Task: estimate the r²SCAN result for Ti2MoBi (space group No. 139).
Answer: density 7.83 g/cm³, energy above competing phases 149 meV/atom, cohesive energy 4.38 eV/atom and states at Fermi level 0.76 per eV per atom

Q: What does r²SCAN give for MgZnO2 (space group No. 141)?
A: The density is 5.32 g/cm³, the energy above competing phases is 46 meV/atom and the cohesive energy is 4.47 eV/atom.

Task: estimate the r²SCAN result for PdPtAs (space group No. 189).
Answer: density 13.00 g/cm³, energy above competing phases 105 meV/atom, cohesive energy 4.48 eV/atom and states at Fermi level 0.56 per eV per atom

As measured, Zr2InN (P63/mmc) has a density of 7.53 g/cm³ (theoretical density from lattice parameters).
Task: estimate the r2SCAN+rVV10 result for Zr2InN (space group P63/mmc).
Answer: density 7.46 g/cm³, energy above competing phases -15 meV/atom, cohesive energy 6.12 eV/atom and states at Fermi level 0.40 per eV per atom

Task: estimate the r2SCAN+rVV10 result for ThCu2As2 (space group No. 62) (no spin).
Answer: density 9.11 g/cm³, cohesive energy 4.92 eV/atom and states at Fermi level 0.087 per eV per atom

Q: What does r²SCAN give for LaSmThAl6 (space group No. 160)?
A: The density is 5.46 g/cm³, the energy above competing phases is 39 meV/atom and the states at Fermi level is 0.38 per eV per atom.

In experiments on BiTeI (P3m1), the density is 6.91 g/cm³ (experimental density).
Q: What does r2SCAN+D4 give for BiTeI (space group P3m1)?
A: The density is 6.57 g/cm³ and the energy above competing phases is -31 meV/atom.

Q: What does GGA-PBEsol give for Ag11Bi (space group C2/m)?
A: The density is 10.84 g/cm³ and the states at Fermi level is 0.26 per eV per atom.

Measurements on MnCl2 (R-3m) find a density of 2.93 g/cm³ and a cohesive energy of 3.5 eV per atom (heats of formation).
Q: What does r2SCAN+rVV10 give for MnCl2 (space group No. 59)?
A: The density is 3.08 g/cm³ and the cohesive energy is 3.65 eV/atom.

Q: What does r²SCAN give for Ni3Ga3Ge4 (space group No. 229)?
A: The density is 7.55 g/cm³, the energy above competing phases is 132 meV/atom, the cohesive energy is 3.93 eV/atom and the states at Fermi level is 0.29 per eV per atom.

Q: What does r²SCAN give for Na4(O2)(OH)2 (space group No. 8)?
A: The density is 2.35 g/cm³, the energy above competing phases is 56 meV/atom and the cohesive energy is 3.32 eV/atom.

Task: estimate the r2SCAN+rVV10 result for PbP2O7 (space group No. 148).
Answer: density 4.50 g/cm³, energy above competing phases 40 meV/atom and cohesive energy 4.98 eV/atom